Simulation summary

Calculations on the neutral point defect Baᵢ in NaCl-type barium sulphide (32-atom host supercell, S-rich regime) with PBEsol yield an E_form of 7.04 eV. With LDA, we obtain for the neutral point defect V_{O} in rutile hafnium dioxide [P4₂/mnm] (24-atom host supercell, O-rich regime) an E_form of 7.66 eV. With PET-MAD-S 1.6 (machine-learned potential), we obtain for the neutral point defect S_{Te} in ordered ZnS₀.₅Te₀.₅ [R3m] (28-atom supercell, referenced to the pure elements) an E_form of -0.97 eV. Calculations on the neutral point defect V_{S} in SrMg₂CS [P3m1] (30-atom supercell, referenced to the pure elements) with LAK (remark: doubtful: it includes the strain energy of another functional's geometry) yield an E_form of 4.59 eV. Calculations on the neutral point defect Al_{As} in In₂AlP₂As [P3m1] (24-atom supercell, referenced to the pure elements) with PET-OMat-S (machine-learned potential) yield an E_form of 1.93 eV. Calculations on the neutral point defect V_{Te} (site 3 of 5) in BiSb₃SeTe₅ [Cm] (30-atom supercell, referenced to the pure elements) with PET-OMat-S+D3(BJ) (machine-learned potential) yield an E_form of 1.39 eV. With PBE, we obtain for a neutral Fe vacancy in rhombohedral BiFeO3 [R3c] (30-atom cell, from the pure elements) (remark: doubtful) an E_form of 2.72 eV. Calculations on the neutral point defect In_{As} in ordered InP₀.₅As₀.₅ [P4̄m2] (32-atom supercell, referenced to the pure elements) with PET-OMat-S (machine-learned potential) yield an E_form of 2.10 eV. With MACE-MPA-0 (machine-learned potential), we obtain for the neutral point defect V_{Te} (next to 3 W) in NbWTe₄ [P6̄m2] (24-atom supercell, referenced to the pure elements) (remark: doubtful: it includes the strain energy of another functional's geometry) an E_form of 2.41 eV. With PBEsol, we obtain for a neutral Pd vacancy in Heusler LiPd2Ge [Fm-3m] (32-atom cell, from the pure elements) an E_form of 0.79 eV. Calculations on the neutral point defect V_{N} (site 2 of 2) in beta-tin(IV) nitride (28-atom host supercell, N-rich regime) with PBE yield an E_form of 0.79 eV. Calculations on the neutral point defect V_{Sb} (site 3 of 4) in ordered Sb₂S₀.₅Se₁.₅Te [P1] (30-atom supercell, referenced to the pure elements) with LDA (remark: doubtful: it includes the strain energy of another functional's geometry) yield an E_form of 2.39 eV. With LDA, we obtain for the neutral point defect V_{O} (site 3 of 3) in ordered Sn₀.₇₅Ge₀.₂₅O₂ [Cmmm] (24-atom supercell, referenced to the pure elements) (remark: doubtful: it includes the strain energy of another functional's geometry) an E_form of 3.97 eV. Calculations on a neutral Pd vacancy in PdHf2 [Fm-3m] (24-atom cell, Hf-rich) with PBE yield an E_form of 2.59 eV. Calculations on the neutral point defect Oᵢ in α-silicon nitride (28-atom host supercell, N-rich regime) with PBE yield an E_form of 1.52 eV. Calculations on the neutral point defect B_{P} in AlBNP [P3m1] (36-atom supercell, referenced to the pure elements) with PBE+D3(BJ) yield an E_form of 2.28 eV.